DFT results

transition-state theory on HSE06-D3(BJ)//r²SCAN+rVV10 run on H-terminated Si(100)-(2×1) with one H per dimer atom, reaction Si-H* + AlCl3 → Si-AlCl2* + HCl (ligand exchange on a hydrogen-ended surface), 1.18 nm² supercell (remark: not checked against measurements; the products lie above the transition state) finished: base-10 logarithm of the rate constant (s⁻¹) at 400 °C, with the adsorbed state as the initial state = 2.8